Computed values

At the ωB97M-V//ωB97X-D3(BJ) level, the gas-phase ligand exchange Al(CH3CH(CH3)O)(CH3)2 + SiH3N(CH3)2 → Al(CH3CH(CH3)O)(N(CH3)2)(CH3) + SiH3CH3 shows an Eckart transmission coefficient for the highest-energy transition state at 100 °C of 1.1, an Eckart transmission coefficient for the highest-energy transition state at 200 °C of 1, an Eckart transmission coefficient for the highest-energy transition state at 300 °C of 1 and an Eckart transmission coefficient for the highest-energy transition state at 400 °C of 1. At the ωB97M-V//ωB97X-D3(BJ) level, the gas-phase reaction Si(CH3)3(N(CH3)2) + Si(CH3)(OSiH3)3 → Si(CH3)4 + Si(OSiH3)3(N(CH3)2) (second reactant: a molecular model of a methyl; surface modeled: a low-k organosilicate) shows an Eckart transmission coefficient for the highest-energy transition state at 100 °C of 1, an Eckart transmission coefficient for the highest-energy transition state at 200 °C of 1, an Eckart transmission coefficient for the highest-energy transition state at 300 °C of 1 and an Eckart transmission coefficient for the highest-energy transition state at 400 °C of 1. At the ωB97M-V//ωB97X-D3(BJ) level, Ga(CH3)3 + OH → Ga(CH2)(CH3)2 + H2O (abstraction, gas phase) shows an Eckart transmission coefficient for the highest-energy transition state at 100 °C of 1, an Eckart transmission coefficient for the highest-energy transition state at 200 °C of 1, an Eckart transmission coefficient for the highest-energy transition state at 300 °C of 1 and an Eckart transmission coefficient for the highest-energy transition state at 400 °C of 1. At the ωB97M-V//ωB97X-D3(BJ) level, the addition reaction MoO2Br2 + Si2H6 → MoO(SiH3O)(SiH3)Br2 in the gas phase shows an Eckart transmission coefficient for the highest-energy transition state at 100 °C of 1.1, an Eckart transmission coefficient for the highest-energy transition state at 200 °C of 1.1, an Eckart transmission coefficient for the highest-energy transition state at 300 °C of 1 and an Eckart transmission coefficient for the highest-energy transition state at 400 °C of 1. At the ωB97M-V//ωB97X-D3(BJ) level, the gas-phase silylation TiF4 + SiH2Cl2 → Ti(SiHCl2)F3 + HF shows an Eckart transmission coefficient for the highest-energy transition state at 100 °C of 1.5, an Eckart transmission coefficient for the highest-energy transition state at 200 °C of 1.3, an Eckart transmission coefficient for the highest-energy transition state at 300 °C of 1.2 and an Eckart transmission coefficient for the highest-energy transition state at 400 °C of 1.1. According to ωB97M-V//ωB97X-D3(BJ), the gas-phase oxidative addition Pt(acac)2 + H2O → PtH(acac)2(OH) (acac: acetylacetonate) has an Eckart transmission coefficient for the highest-energy transition state at 100 °C of 3.3, an Eckart transmission coefficient for the highest-energy transition state at 200 °C of 2, an Eckart transmission coefficient for the highest-energy transition state at 300 °C of 1.6 and an Eckart transmission coefficient for the highest-energy transition state at 400 °C of 1.4. According to ωB97M-V//ωB97X-D3(BJ), the abstraction reaction Ga(CH3)3 + H → Ga(CH2)(CH3)2 + H2 in the gas phase has an Eckart transmission coefficient for the highest-energy transition state at 100 °C of 4.4, an Eckart transmission coefficient for the highest-energy transition state at 200 °C of 2.4, an Eckart transmission coefficient for the highest-energy transition state at 300 °C of 1.8 and an Eckart transmission coefficient for the highest-energy transition state at 400 °C of 1.6. At the ωB97M-V//ωB97X-D3(BJ) level, the gas-phase oxidative addition RhCl(PF3)2 + H2O → RhH(OH)Cl(PF3)2 shows an Eckart transmission coefficient for the highest-energy transition state at 100 °C of 2.1, an Eckart transmission coefficient for the highest-energy transition state at 200 °C of 1.6, an Eckart transmission coefficient for the highest-energy transition state at 300 °C of 1.4 and an Eckart transmission coefficient for the highest-energy transition state at 400 °C of 1.2. According to ωB97M-V//ωB97X-D3(BJ), the gas-phase oxidative addition RhCp + NH3 → RhH(NH2)Cp has an Eckart transmission coefficient κ at 100 °C (highest TS, triplet pathway) of 2.2, an Eckart transmission coefficient κ at 200 °C (highest TS, triplet pathway) of 1.6, an Eckart transmission coefficient κ at 300 °C (highest TS, triplet pathway) of 1.4 and an Eckart transmission coefficient κ at 400 °C (highest TS, triplet pathway) of 1.3. According to ωB97M-V//ωB97X-D3(BJ), the addition reaction MoOCl4 + H2 → MoH(OH)Cl4 in the gas phase has an Eckart transmission coefficient for the highest-energy transition state at 100 °C of 41, an Eckart transmission coefficient for the highest-energy transition state at 200 °C of 5.6, an Eckart transmission coefficient for the highest-energy transition state at 300 °C of 2.9 and an Eckart transmission coefficient for the highest-energy transition state at 400 °C of 2.1. At the ωB97M-V//ωB97X-D3(BJ) level, the gas-phase reaction SiCl3(CH2CH2CH3) + Si(O)(OSiH3)3 → SiCl3(CH2CH2CH2) + Si(OH)(OSiH3)3 (second reactant: a molecular model of a non-bridging oxygen, which is an Si-O radical; surface modeled: silica) shows an Eckart transmission coefficient for the highest-energy transition state at 100 °C of 1, an Eckart transmission coefficient for the highest-energy transition state at 200 °C of 1, an Eckart transmission coefficient for the highest-energy transition state at 300 °C of 1 and an Eckart transmission coefficient for the highest-energy transition state at 400 °C of 1. At the ωB97M-V//ωB97X-D3(BJ) level, the gas-phase reaction CH3C(O)OH + Si(NH2)4 → NH3 + Si(NH2)3(OC(O)(CH3)) (second reactant: a molecular model of an amino group; surface modeled: silicon nitride) shows an Eckart transmission coefficient for the highest-energy transition state at 100 °C of 1, an Eckart transmission coefficient for the highest-energy transition state at 200 °C of 1, an Eckart transmission coefficient for the highest-energy transition state at 300 °C of 1 and an Eckart transmission coefficient for the highest-energy transition state at 400 °C of 1. At the ωB97M-V//ωB97X-D3(BJ) level, the gas-phase oxidative addition Pt(acac)2 + NH3 → PtH(acac)2(NH2) (acac: acetylacetonate) shows an Eckart transmission coefficient for the highest-energy transition state at 100 °C of 3.1, an Eckart transmission coefficient for the highest-energy transition state at 200 °C of 1.9, an Eckart transmission coefficient for the highest-energy transition state at 300 °C of 1.5 and an Eckart transmission coefficient for the highest-energy transition state at 400 °C of 1.4. At the ωB97M-V//ωB97X-D3(BJ) level, the gas-phase activation of H2O by Rh(Me-amd)(CO) to give the oxidative addition product RhH(Me-amd)(OH)(CO) (Me-amd: N,N'-dimethylacetamidinate) shows an Eckart transmission coefficient for the highest-energy transition state at 100 °C of 2, an Eckart transmission coefficient for the highest-energy transition state at 200 °C of 1.5, an Eckart transmission coefficient for the highest-energy transition state at 300 °C of 1.3 and an Eckart transmission coefficient for the highest-energy transition state at 400 °C of 1.2. At the ωB97M-V//ωB97X-D3(BJ) level, the reaction of Nb(CH3O)5 with Si2H6 to form Nb(CH3O)4(SiH3) and SiH3OCH3 in the gas phase shows an Eckart transmission coefficient for the highest-energy transition state at 100 °C of 1, an Eckart transmission coefficient for the highest-energy transition state at 200 °C of 1, an Eckart transmission coefficient for the highest-energy transition state at 300 °C of 1 and an Eckart transmission coefficient for the highest-energy transition state at 400 °C of 1. According to ωB97M-V//ωB97X-D3(BJ), the gas-phase abstraction Pt(CH3)2(cod) + CH3 → Pt(cyclo[CH2CH2CHCHCH2CHCHCH])(CH3)2 + CH4 (cod: 1,5-cyclooctadiene) has an Eckart transmission coefficient for the highest-energy transition state at 100 °C of 5.8, an Eckart transmission coefficient for the highest-energy transition state at 200 °C of 2.8, an Eckart transmission coefficient for the highest-energy transition state at 300 °C of 2 and an Eckart transmission coefficient for the highest-energy transition state at 400 °C of 1.7. At the ωB97M-V//ωB97X-D3(BJ) level, the gas-phase reaction HfCpCl3 + cyclo[NHSiH2NHSiH2] → Hf(NHSiH2NHSiH2Cl)CpCl2 (second reactant: a molecular model of a silazane ring of two Si; surface modeled: silicon nitride) shows an Eckart transmission coefficient for the highest-energy transition state at 100 °C of 1, an Eckart transmission coefficient for the highest-energy transition state at 200 °C of 1, an Eckart transmission coefficient for the highest-energy transition state at 300 °C of 1 and an Eckart transmission coefficient for the highest-energy transition state at 400 °C of 1. At the ωB97M-V//ωB97X-D3(BJ) level, the gas-phase insertion SiH(N(CH3)2)3 + SiH2 → CH3N(CH3)Si(N(CH3)2)(SiH3)N(CH3)CH3 shows an Eckart transmission coefficient for the highest-energy transition state at 100 °C of 1, an Eckart transmission coefficient for the highest-energy transition state at 200 °C of 1, an Eckart transmission coefficient for the highest-energy transition state at 300 °C of 1 and an Eckart transmission coefficient for the highest-energy transition state at 400 °C of 1. At the ωB97M-V//ωB97X-D3(BJ) level, the gas-phase ligand exchange SiCl4 + SiH2Cl2 → SiHCl3 + SiHCl3 shows an Eckart transmission coefficient for the highest-energy transition state at 100 °C of 1, an Eckart transmission coefficient for the highest-energy transition state at 200 °C of 1, an Eckart transmission coefficient for the highest-energy transition state at 300 °C of 1 and an Eckart transmission coefficient for the highest-energy transition state at 400 °C of 1. According to ωB97M-V//ωB97X-D3(BJ), the gas-phase abstraction Rh(acac)3 + H → Rh(CH3C(O)CHC(CH2)O)(acac)2 + H2 (acac: acetylacetonate) has an Eckart transmission coefficient for the highest-energy transition state at 100 °C of 4.6, an Eckart transmission coefficient for the highest-energy transition state at 200 °C of 2.5, an Eckart transmission coefficient for the highest-energy transition state at 300 °C of 1.9 and an Eckart transmission coefficient for the highest-energy transition state at 400 °C of 1.6. According to ωB97M-V//ωB97X-D3(BJ), the gas-phase oxygen transfer Pt(CH3)2 + N2O → PtO(CH3)2 + N2 has an Eckart transmission coefficient for the highest-energy transition state at 100 °C of 1.6, an Eckart transmission coefficient for the highest-energy transition state at 200 °C of 1.3, an Eckart transmission coefficient for the highest-energy transition state at 300 °C of 1.2 and an Eckart transmission coefficient for the highest-energy transition state at 400 °C of 1.1. At the ωB97M-V//ωB97X-D3(BJ) level, the reaction of SiBr4 with HCOOH to form SiBr3OCHO and HBr in the gas phase shows an Eckart transmission coefficient for the highest-energy transition state at 100 °C of 1, an Eckart transmission coefficient for the highest-energy transition state at 200 °C of 1, an Eckart transmission coefficient for the highest-energy transition state at 300 °C of 1 and an Eckart transmission coefficient for the highest-energy transition state at 400 °C of 1. At the ωB97M-V//ωB97X-D3(BJ) level, SiBr4 + SiCl3 → SiBr3 + SiBrCl3 (abstraction, gas phase) shows an Eckart transmission coefficient for the highest-energy transition state at 100 °C of 1, an Eckart transmission coefficient for the highest-energy transition state at 200 °C of 1, an Eckart transmission coefficient for the highest-energy transition state at 300 °C of 1 and an Eckart transmission coefficient for the highest-energy transition state at 400 °C of 1. At the ωB97M-V//ωB97X-D3(BJ) level, the gas-phase abstraction Ir(EtCp)(chd) + CH3 → Ir(cyclo[C(CHCH3)CHCHCHCH])(chd) + CH4 (chd: 1,3-cyclohexadiene) shows an Eckart transmission coefficient for the highest-energy transition state at 100 °C of 8.2, an Eckart transmission coefficient for the highest-energy transition state at 200 °C of 3.4, an Eckart transmission coefficient for the highest-energy transition state at 300 °C of 2.3 and an Eckart transmission coefficient for the highest-energy transition state at 400 °C of 1.8. At the ωB97M-V//ωB97X-D3(BJ) level, the gas-phase reaction HCl + SiH3OSiOSiH3 → SiHCl(OSiH3)2 (second reactant: a molecular model of a twofold Si, which is a silylene; surface modeled: silica) shows an Eckart transmission coefficient for the highest-energy transition state at 100 °C of 2.3, an Eckart transmission coefficient for the highest-energy transition state at 200 °C of 1.7, an Eckart transmission coefficient for the highest-energy transition state at 300 °C of 1.4 and an Eckart transmission coefficient for the highest-energy transition state at 400 °C of 1.3. According to ωB97M-V//ωB97X-D3(BJ), the oxidative addition reaction [Rh(cod)(acac)] + H2 → [RhH2(cod)(acac)] in the gas phase (acac: acetylacetonate, cod: 1,5-cyclooctadiene) has an Eckart transmission coefficient for the highest-energy transition state at 100 °C of 1.6, an Eckart transmission coefficient for the highest-energy transition state at 200 °C of 1.4, an Eckart transmission coefficient for the highest-energy transition state at 300 °C of 1.2 and an Eckart transmission coefficient for the highest-energy transition state at 400 °C of 1.2. At the ωB97M-V//ωB97X-D3(BJ) level, the gas-phase ligand exchange Al(CH3CH(CH3)O)(CH3)2 + SiH2Cl2 → Al(CH3CH(CH3)O)(CH3)Cl + SiH2ClCH3 shows an Eckart transmission coefficient for the highest-energy transition state at 100 °C of 1, an Eckart transmission coefficient for the highest-energy transition state at 200 °C of 1, an Eckart transmission coefficient for the highest-energy transition state at 300 °C of 1 and an Eckart transmission coefficient for the highest-energy transition state at 400 °C of 1. According to ωB97M-V//ωB97X-D3(BJ), the gas-phase oxidative addition W(CO)5 + H2O → WH(OH)(CO)5 has an Eckart transmission coefficient for the highest-energy transition state at 100 °C of 2.9, an Eckart transmission coefficient for the highest-energy transition state at 200 °C of 1.9, an Eckart transmission coefficient for the highest-energy transition state at 300 °C of 1.5 and an Eckart transmission coefficient for the highest-energy transition state at 400 °C of 1.3. At the ωB97M-V//ωB97X-D3(BJ) level, the gas-phase protolysis Ni(CH2CHCH2)Cp + HI → Ni(CH2CHCH2)I + CpH shows an Eckart transmission coefficient for the highest-energy transition state at 100 °C of 2, an Eckart transmission coefficient for the highest-energy transition state at 200 °C of 1.5, an Eckart transmission coefficient for the highest-energy transition state at 300 °C of 1.3 and an Eckart transmission coefficient for the highest-energy transition state at 400 °C of 1.2. According to ωB97M-V//ωB97X-D3(BJ), the gas-phase ligand exchange SiF4 + Al(C2H5)3 → SiF3CH2CH3 + Al(C2H5)2F has an Eckart transmission coefficient for the highest-energy transition state at 100 °C of 1, an Eckart transmission coefficient for the highest-energy transition state at 200 °C of 1, an Eckart transmission coefficient for the highest-energy transition state at 300 °C of 1 and an Eckart transmission coefficient for the highest-energy transition state at 400 °C of 1. According to ωB97M-V//ωB97X-D3(BJ), vapor-phase SiH2 insertion into a bond of SiCl(CH3)3 producing CH3Si(CH3)2SiH2Cl has an Eckart transmission coefficient for the highest-energy transition state at 100 °C of 1, an Eckart transmission coefficient for the highest-energy transition state at 200 °C of 1, an Eckart transmission coefficient for the highest-energy transition state at 300 °C of 1 and an Eckart transmission coefficient for the highest-energy transition state at 400 °C of 1. According to ωB97M-V//ωB97X-D3(BJ), the reaction of Al(CH3)2Cl with N2H4 to form Al(NH2NH)(CH3)Cl and CH4 in the gas phase has an Eckart transmission coefficient for the highest-energy transition state at 100 °C of 3.5, an Eckart transmission coefficient for the highest-energy transition state at 200 °C of 2.2, an Eckart transmission coefficient for the highest-energy transition state at 300 °C of 1.7 and an Eckart transmission coefficient for the highest-energy transition state at 400 °C of 1.5.